DFT results

| crystal | space group | system | theory | remark | result |
|---|---|---|---|---|---|
| orthorhombic Ni2Si | #62 | Ir_Ni, lowest-energy inequivalent site, rich limits bounded by the elemental phases or spontaneous vacancy formation, competing compounds not considered | RPBE on r2SCAN geometries | not checked against measurements | heat of solution of bulk iridium at the Ni-rich limit 0.00 eV; heat of solution of bulk iridium at the Si-rich limit -0.77 eV |
| trigonal Nb2N | #162 | Ge_Nb, rich limits from the elemental reference phases or the onset of spontaneous vacancy formation, neglecting secondary compound phases | r²SCAN | not checked against measurements | heat of solution of bulk germanium at the Nb-rich limit 3.12 eV; heat of solution of bulk germanium at the N-rich limit 1.54 eV |
| normal-density amorphous SiO2 generated by bond switching | - | one NO molecule, lowest-energy site in one cell, centered 3.2 Å from the nearest atom of the pristine glass, shortest O–O contact 3.16 Å | r2SCAN on r2SCAN+rVV10 geometries | not checked against measurements; the glass is a bond-switching model; the search can miss sites where the gas takes an electron or reacts | E_sol (vs. free gas, < 0 if bound) -0.12 eV |
| tetragonal NbAl3 | #139 | Os_Nb, rich limits from the elemental reference phases or the onset of spontaneous vacancy formation, neglecting secondary compound phases | PBEsol on r2SCAN geometries | not checked against measurements | heat of solution of bulk osmium at the Nb-rich limit 1.40 eV; heat of solution of bulk osmium at the Al-rich limit -0.30 eV |
| Ti2CN | I41/amd | Cl trapped at a vacancy of C, Cl next to 6 Ti and 5 N and 7 C, one N atom moved from its own site to a site of C, including the vacancy's formation, Cl taken from Cl2 gas, removed C referred to the pure element | r²SCAN | not checked against measurements | heat of solution without zero-point correction 1.77 eV; ZPE-corrected solution energy 1.82 eV |
| cubic Mo | #229 | Ca_Mo | r²SCAN | not checked against measurements | dissolution energy of Ca, referenced to bulk Ca 2.82 eV |
| interstitial Rh in amorphous Ta2O5 | - | +3 charge state, Fermi level at the middle of the gap, averaged over supercells using the most stable site in each | PBEsol on r2SCAN geometries | not checked against measurements; a learned potential made the glass | E_sol (ref. bulk Rh) 1.64 eV; solution energy with a gas-phase Rh atom as reference -5.03 eV |
| trigonal Ta2C | #164 | Pd_i | r²SCAN | not checked against measurements | dissolution energy of Pd, referenced to bulk Pd 5.88 eV |
| hexagonal Pd2Si | #189 | Zn_i | RPBE on r2SCAN geometries | not checked against measurements | dissolution energy of Zn, referenced to bulk Zn -0.09 eV |
| extra Y atom in organosilicate glass (SiCOH), CH2 bridge fraction 25% | - | +1 charge state, Fermi level at the middle of the gap, averaged over supercells using the most stable site in each | HSE06 on r2SCAN geometries | not checked against measurements; the glass is a bond-switching model | solution energy with a gas-phase Y atom as reference -4.47 eV |
| Ti | P63/mmc | Ir on Ti's site | optB86b-vdW on r2SCAN geometries | not checked against measurements | dissolution energy of Ir, referenced to bulk Ir -1.24 eV |
| tetragonal TiAl3 | #139 | Os_Al, energetically preferred site among the inequivalent ones | optB86b-vdW on r2SCAN geometries | not checked against measurements | Os impurity formation energy, referenced to bulk Os and bulk Al 0.54 eV |
| TaB2 | P6/mmm | interstitial Ag | optB86b-vdW on r2SCAN geometries | not checked against measurements; it pushes an atom of B off its site | dissolution energy of Ag, referenced to bulk Ag 9.22 eV |
| extra W atom in organosilicate glass (SiCOH), CH2 bridge fraction 25% | - | +1 charge state, Fermi level at the middle of the gap, averaged over supercells using the most stable site in each | DD-PBE0 on r2SCAN geometries | not checked against measurements; the glass is a bond-switching model; this method may prefer other sites | solution energy with a gas-phase W atom as reference -1.87 eV |
| cubic RhAl | #221 | La_Al, rich limits from the elemental reference phases or the onset of spontaneous vacancy formation, neglecting secondary compound phases | PBEsol on r2SCAN geometries | not checked against measurements | heat of solution of bulk lanthanum at the Rh-rich limit 1.23 eV; heat of solution of bulk lanthanum at the Al-rich limit 3.17 eV |
| an extra Ni atom in amorphous AlN | - | charge +1, Fermi level at mid-gap, mean over cells' lowest sites | PBEsol on r2SCAN geometries | not checked against measurements; a learned potential made the glass | E_sol (ref. bulk Ni) 1.26 eV; solution energy with a gas-phase Ni atom as reference -4.20 eV |